{"formula": "Na4BiH", "sg": "P-6", "xc": "DFT (r2SCAN)", "magnetic moment per atom [μ_B/atom]": 0.0}
{"formula": "Li2NiGe", "sg": "F-43m", "xc": "DFT (r2SCAN)", "magnetic moment per atom [μ_B/atom]": 0.0}
{"formula": "Cs2NaGaI6", "sg": "I4/m", "xc": "r2SCAN+rVV10", "magnetic moment per atom [μ_B/atom]": 0.0}
{"formula": "K2S3", "sg": "Cmc21", "xc": "DFT-PBEsol", "magnetic moment per atom [μ_B/atom]": 0.0}
{"formula": "SiAsH", "sg": "P3m1", "xc": "HSE06+D3", "magnetic moment per atom [μ_B/atom]": 0.0}
{"formula": "ScGa3O6", "sg": "Pna21", "xc": "DFT (r2SCAN)", "magnetic moment per atom [μ_B/atom]": 0.0}
{"formula": "SnAsBr", "sg": "P21/m", "xc": "r2SCAN+rVV10", "magnetic moment per atom [μ_B/atom]": 0.0}
{"formula": "Sc3ZrC3", "sg": "Amm2", "xc": "r2SCAN+rVV10", "magnetic moment per atom [μ_B/atom]": 0.1}